Nb3WCo2Ge3 [Amm2] / hybrid DFT (HSE06) / electronic density of states near the Fermi level (within about 0.2 eV) 0.359 states/eV per atom / spin polarisation in the vicinity of the Fermi level -8.82 % / maximum local spin moment 1.634 μB
CaMoF₆ [R3̄m] / DFT (PBEsol) / electronic density of states near the Fermi level (within about 0.2 eV) 0.941 states/eV per atom / spin polarisation in the vicinity of the Fermi level 100 % / maximum local spin moment 1.046 μB
α-tin monoxide [P4/nmm], -2.4% uniaxial strain along [110] / LDA+SOC / electronic density of states near the Fermi level (within about 0.2 eV) 0.058 states/eV per atom
Sn₂Cd₂S₃Te [P4mm], on the lattice of Pb2Cd2S3Te / hybrid DFT (HSE06) / electronic density of states near the Fermi level (within about 0.2 eV) 0.033 states/eV per atom
Heusler TiRu₂Si, -0.5% uniaxial strain along [110] / optB88-vdW / electronic density of states near the Fermi level (within about 0.2 eV) 0.025 states/eV per atom / E_strain 0.305 meV atom⁻¹ / uniaxial tensile stress (negative in compression) -1.485 GPa
Co₆PtNi [C2/m] / HISS / electronic density of states near the Fermi level (within about 0.2 eV) 0.219 states/eV per atom / spin polarisation in the vicinity of the Fermi level -16.60 % / maximum local spin moment 2.327 μB
RaCrF₆ [R3̄m] / DFT (r2SCAN) / electronic density of states near the Fermi level (within about 0.2 eV) 0.655 states/eV per atom / spin polarisation in the vicinity of the Fermi level 100 % / maximum local spin moment 2.012 μB
Sr₂Rh₂Ni [Immm] / DFT-LDA / electronic density of states near the Fermi level (within about 0.2 eV) 0.946 states/eV per atom